magnesium telluride (R-3m, No. 166), +2% [11-20] uniaxial strain by vdW-DF → calculated bandgap 2.3 eV; vs observed: unstrained MgTe (phase not stated): band gap = 3.49 eV
NbRu<sub>3</sub> (R-3m, No. 166) by HSEsol → calculated bandgap 0.0 eV; vs observed: NbRu3 (phase not stated): band gap = 0 eV (a metal, no gap)